First-principles data

Crystal	Space group	System	Functional	Remark	Result
baddeleyite-type hafnia	-	aluminum–vacancy defect pair (Al_Hf–V_O), in its lowest form at each charge	r2SCAN	not checked against measurements	relaxation volume in charge state +1 with the Fermi level at the valence band maximum -4.1 Å^3; relaxation volume for q = +1, EF at the CBM -3.2 Å^3; rate of change of the formation energy with equibiaxial tensile strain in (001), charge +1, Fermi level at the top of the valence band 147 meV/%; ∂E_form/∂ε for [100] uniaxial loading with free lateral relaxation, tensile strain positive, charge +1, Fermi energy at the VBM 40 meV/%
the gas-phase dissociative electron attachment e⁻ + SiF2(NH2)2 → SiF2(NH2) + NH2⁻	-	-	r2SCAN-D4//ωB97X-D3(BJ)	not checked against measurements	Eth (thermochemical, 0 K) 4.19 eV
reduced-density amorphous InGaZnO4 (ρ = 4.75 g cm⁻³)	-	H atom (of a hydroxyl; nearest O at 0.998 and 1.73 Å; its O has Zn at 2.00 Å (which has 4 O), Zn at 2.01 Å (4 O), Zn at 2.06 Å (4 O)) at interstitial H (charge -1; as a hydroxyl; nearest metals Zn at 2.4 Å, Zn at 2.4 Å, Zn at 2.5 Å, Zn at 2.5 Å and Ga at 2.6 Å)	LAK on r2SCAN geometries	such values missed their lab check, which had only other elements; a learned potential made the glass; it may ionize in a larger cell; metals trap two of the electrons, and in HSE06 such forms are almost never as stable as charge +1	NQCC C_Q for ²H 0.194 MHz; asymmetry ηQ of the quadrupole coupling tensor 0.04
SiH2 on the (10-15) surface of ruthenium	-	-	RPBE//rev-vdW-DF2	the same calculation in rev-vdW-DF2 missed its lab check; some starts fell apart, so it may be short-lived	formation energy relative to SiH4(g) and H2(g) -1.61 eV
a-Al2O3 with a surface OH coverage of 7.2 per nm²	-	reaction O-H* + B2H6 → O-B2H5* + H2, 1.11 nm² cell, gas at 10 Pa	transition-state theory on optB88-vdW//r2SCAN+rVV10	r2SCAN+rVV10 missed its lab check on sticking probabilities; a higher saddle may lie on the way; one patch of a glass that a learned potential made; other bonds change too; the slab has a lower form	base-10 logarithm of the reverse rate coefficient in s⁻¹ at 250 °C 0.7; log10 of the reaction probability per surface collision at 250 °C -4.9
clean iridium (111) surface	-	full inhibitor layer of aniline (bound by aniline → aniline*), 1.59 nm² cell, 1.3 molecules per nm²	rev-vdW-DF2//r2SCAN+rVV10	r2SCAN+rVV10 missed its lab check on layers' densities and losses; one more molecule would fit	mean reaction energy per molecule -2.23 eV; reaction energy for reinstating the most weakly bound molecule in the layer -1.97 eV
CH3N(CH)CH3 on the (111) surface of copper	-	-	rev-vdW-DF2	-	net Bader charge of the adsorbate -0.03 e; adsorbate-induced work function change, one adsorbate per 0.9 nm² -1.50 eV; largest harmonic frequency of the adsorbed species 3051 cm^-1
N dangling bond (backed by three Ga) with O in place of the N near the interface of Al2O3 on GaN(0001)	-	1.3 Å into the GaN from interface 2, the N face, (000-1), of GaN against Al2O3	r2SCAN	one site in one model; not checked against measurements	passivation reaction energy (negative if exothermic) exchanging atoms with O2 molecules and N2 molecules (Fermi level at mid-gap of GaN) -4.01 eV
Ag_Ta in a-TaB2	-	mean over sites	RPBE on r2SCAN geometries	not checked against measurements; a learned potential made the glass; some hops differ from the host atom's; sites were chosen for an easy hop of the host's atom	energy gained on bringing a Ta vacancy from far away to a neighbouring site 0.48 eV
amorphous In-Ga-Zn oxide (In:Ga:Zn = 4:2:3)	-	O atom (bonded to 1 Ga and 3 Zn; 3.46 Å from the defect) at an O vacancy (charge +2; the missing O was bonded to 1 In, 1 Ga and 1 Zn; nearest metals Zn at 2.0 Å, Ga at 2.5 Å, In at 2.5 Å, Zn at 3.2 Å and Ga at 3.6 Å)	r2SCAN	not checked against measurements; a learned potential made the glass; without the cell's charged background, about 0.2 eV higher per unit of positive charge; with the core hole its sign may differ	O 1s binding energy shift in the initial-state approximation, relative to the O mean in the pristine film 0.51 eV; initial-state contribution to the O 1s binding energy shift, referenced to the same atom with no defect present 0.39 eV
gaseous dimethylcadmium (CdMe2)	-	Cd atom (bonded to 2 C), isolated molecule	RPBE ΔSCF on r2SCAN+rVV10 geometries	its lab check passed, but lacked some of these elements; its calibration, in a metal, may not carry over	Cd 3d5/2 ionization potential (IP, relative to vacuum, aligned to one experimental line) 411.66 eV
adsorbed CH3C on the (0001) surface of cobalt	-	0.85 nm² cell	r2SCAN+rVV10//rev-vdW-DF2	not checked against measurements; its magnetic state may differ from rev-vdW-DF2's	E_form per adsorbate (mean, 10.6 nm⁻², reference states CH4(g), H2(g)) 2.21 eV
dinickel silicide	Pnma, No. 62	one C atom captured by the Si monovacancy, C next to 6 Ni, including the vacancy's formation, C taken from CH4 with release of H2, removed Si referred to the pure element	PBEsol on rescaled r2SCAN geometries	not checked against measurements	energy of solution ΔE_sol (ZPE not included) 4.95 eV; dissolution energy with r2SCAN zero-point correction 4.37 eV
AlH(CH3)2 adsorbed on Al-terminated θ-CuAl2(001) precovered with 15.7 Al per nm²	-	1.46 nm² cell	rev-vdW-DF2	-	shortest bond from adsorbate Al to surface Al 2.68 Å; shortest interfacial H–Al bond, adsorbate H to surface Al 1.71 Å; internal Al-C bond length of the adsorbate 1.97 Å; internal Al-H bond length of the adsorbate 1.78 Å
Mo(110)-(2×1) with 0.5 ML of O in threefold hollow sites	-	surface Mo atom (bonded to 2 O, H and 10 Mo, and to C of the adsorbate; 1.1 Å below the adsorbate-free surface's top heavy atom) beside intact adsorbed MgCp2, coverage 0.89 per nm²	r2SCAN ΔSCF on r2SCAN+rVV10 geometries	its lab check passed, but had no case like this; partly dissociated, with a bond stretched by over 18%	Mo 3d5/2 core-level binding energy relative to EF (calibrated against one experimental peak) 228.37 eV; ΔEB(Mo 3d5/2) relative to the substrate line 0.48 eV; initial-state contribution to the Mo 3d5/2 core-level shift relative to the substrate peak 0.53 eV; final-state (screening) contribution to the Mo 3d5/2 binding energy shift from the substrate line -0.05 eV
non-crystalline In-Zn oxide of metal composition In:Zn = 1:1	-	In atom (bonded to 5 O at 2.06 to 2.24 Å), defect-free, quenched sample 2	HSE06 on r2SCAN geometries	such values missed their lab check, which had only other elements; a learned potential made the glass	¹¹⁵In nuclear quadrupole coupling constant (C_Q) 308 MHz
cubic diamond (carbon)	-	nitrogen–nitrogen defect pair (N_C–N_C), in its lowest form at each charge	r2SCAN	-	min eig(Pij), elastic dipole tensor, q = +1, EF − E_VBM = 0 (positive for expansion) -5.4 eV; intermediate principal value of the elastic dipole tensor (positive = expansive) for charge state +1, Fermi level at the VBM -5.4 eV; highest elastic dipole principal value for the defect with charge +1, Fermi level at the top of the valence band (expansion positive) 19.5 eV
interstitial Cd solute atom in organically modified silicate glass (SiCOH) with two methyl groups to every three Si	-	charge 0, mean over cells	r2SCAN	the glass is a bond-switching model	Bader charge of Cd at the migration saddle point 0.10 e; transition-state total magnetic moment for migration 0 Bohr magnetons; d_min(Cd–X), X = any atom, migration saddle point 2.69 Å; distortion energy of the amorphous matrix at the saddle point for migration 0.33 eV
W_Ti in a-Ti38B25N37	-	mean over sites	RPBE on r2SCAN geometries	not checked against measurements; a learned potential made the glass	substitutional formation energy referenced to bulk W and bulk Ti 2.33 eV
zinc-blende GaP	F-43m	interstitial O, in the lowest form on its migration path	PBEsol	not checked against measurements	relaxation volume in charge state 0 12.0 Å^3
stack of amorphous SiO2 on β-Ga2O3(-201)	-	interface 1	HSE06	one small model of the interface; this method missed its lab check	valence band offset (VBM of β-Ga2O3 less that of amorphous SiO2) 0.86 eV; conduction band offset (CBM of amorphous SiO2 less that of β-Ga2O3) 2.42 eV
MoO2Br adsorbed on Si-terminated Mo3Si(110)	-	-	detailed balance with unit sticking on rev-vdW-DF2	this method missed its lab check on binding energies	log10 k_des (s⁻¹) at 200 °C -27.2; log10 k_des (s⁻¹) at 300 °C -19.1; log10 k_des (s⁻¹) at 400 °C -13.5
alpha-quartz SiO2	P3221	Sc on Si's site, net spin 1 μB at charge 0 and 0 μB at charge -1	HSE06	such values missed their lab check	lattice relaxation energy in charge state 0, starting from the relaxed structure of charge state -1 0.85 eV; S (q = 0, from the q = -1 geometry) 20; effective phonon energy at charge 0, 0/-1 configuration coordinate 30 meV; lattice relaxation energy in charge state -1, starting from the relaxed structure of charge state 0 1.47 eV; S (q = -1, from the q = 0 geometry) 31; effective phonon energy at charge -1, 0/-1 configuration coordinate 40 meV
Y-Ni-In compound Y2Ni2In	P4/mbm, No. 127	r2SCAN structure	r2SCAN+SOC	-	ballistic conductance per unit area across the (001) plane 0.503 ×10¹⁵ S/m²; ballistic conductance per unit area across the (100) plane 0.394 ×10¹⁵ S/m²; ballistic conductance per unit area across the (110) plane 0.434 ×10¹⁵ S/m²; ballistic conductance per unit area across the (101) plane 0.515 ×10¹⁵ S/m²; ballistic conductance per unit area across the (111) plane 0.526 ×10¹⁵ S/m²
gaseous IrMeF3⁺	-	cation of: trifluoro(methyl)iridium	ωB97M-V//ωB97X-D3(BJ)	-	ground-state 2S + 1 value 1
zircon-type hafnium silicate	-	interstitial hydrogen, in the lowest form on its migration path	PBEsol	not checked against measurements	relaxation volume in charge state +1 with the Fermi level at the valence band maximum 1.5 Å^3; relaxation volume for q = +1, EF at the CBM 5.2 Å^3
a-Si3N4 slab terminated by NH2 (4.3 nm⁻²) and NH (4.3 nm⁻²)	-	bis(tert-butylimido)bis(dimethylamido)molybdenum adsorbed on a full inhibitor layer of acetic acid (bound by AcOH + NH2* → C2H3O2* + NH3; 4.3 per nm²), 1.16 nm² cell	optB88-vdW//r2SCAN+rVV10	not checked against measurements; crowded by its periodic images; one patch of a glass that a learned potential made; the slab has a lower form	adsorption energy of the intact molecule, negative when bound -1.27 eV
the reaction NbBr5* + Si* → NbBr4* + SiBr* on Si-terminated NbSi2(10-12)	-	-	harmonic transition-state theory on rev-vdW-DF2	this method missed its lab check on barriers; further bonds break past the saddle	log10 of the forward rate coefficient in s⁻¹ per surface site at 200 °C, for unit coverages of the reactants 8.2; log10 of the forward rate coefficient in s⁻¹ per surface site at 300 °C, for unit coverages of the reactants 9.0; log10 of the forward rate coefficient in s⁻¹ per surface site at 400 °C, for unit coverages of the reactants 9.6; lg(k_rev/s⁻¹) at 300 °C, site-normalised, unit coverages 1.1
YCI	C2/m, No. 12	r2SCAN structure, axes b < a < c	r2SCAN+SOC + Boltzmann transport with a constant mean free path	the same calculation in r2SCAN missed its lab check; without dispersion, so weakly bound layers or chains may lie too far apart; so anisotropic that a polycrystal's value can lie far from the mean; numerically unsure, as it hardly conducts in one direction	orientationally averaged weak-field ordinary Hall coefficient at 295 K 20.8 ×10⁻¹⁰ m³/C
Cu2O(100) surface bearing 5.6 bridging OH groups per nm², representing the native oxide of copper	-	reaction Ru(cymene)(chd) → Ru(cymene)* + chd (with one of the surface's OH pulled off it and onto the Ru in the product's settled form; Ru(cymene)(chd) = (1,3-cyclohexadiene)(p-cymene)ruthenium), 1.43 nm² cell, gas at 10 Pa	transition-state theory on rev-vdW-DF2//r2SCAN+rVV10	this method missed its lab check on sticking probabilities; a higher saddle may lie on the way; a lower path may exist; crowded by its periodic images; the saddle may be that of another motion; with estimated vibrations	base-10 logarithm of the per-site net rate in s⁻¹ at 150 °C, assuming no competing reactions -21.2; base-10 logarithm of the per-site net rate in s⁻¹ at 250 °C, assuming no competing reactions -17.7; base-10 logarithm of the per-site net rate in s⁻¹ at 350 °C, assuming no competing reactions -15.4; base-10 logarithm of the per-site net rate in s⁻¹ at 450 °C, assuming no competing reactions -13.7
pair of neutral Te and La atoms in vacuum	-	lowest electronic state found, the interaction energy over the bare nuclei's repulsion	scalar-relativistic r2SCAN	not checked against measurements	V(r)/[Z₁Z₂e²/(4πε₀r)] at a separation of 0.8 Å 0.0147; V(r)/[Z₁Z₂e²/(4πε₀r)] at a separation of 0.9 Å 0.0106; V(r)/[Z₁Z₂e²/(4πε₀r)] at a separation of 1 Å 0.00768; V(r)/[Z₁Z₂e²/(4πε₀r)] at a separation of 1.1 Å 0.00570
amorphous oxide with a metal composition of In:Ga:Zn = 2:2:1	-	Ga atom (with a share of the trapped electrons; neighbours O at 1.89, 1.90 and 1.90 Å; nearest metal In at 2.59 Å; 2.83 Å from the defect) at interstitial H (charge -1; as a hydroxyl; nearest metals Zn at 2.3 Å, Zn at 2.4 Å, Ga at 2.7 Å, Zn at 2.7 Å and Ga at 2.7 Å)	r2SCAN	such values missed their lab check; a learned potential made the glass; the structure isn't a minimum in HSE06; metals trap two of the electrons, and in HSE06 such forms are almost never as stable as charge +1	⁷¹Ga quadrupole coupling constant (C_Q) -14.9 MHz; asymmetry ηQ of the quadrupole coupling tensor 0.31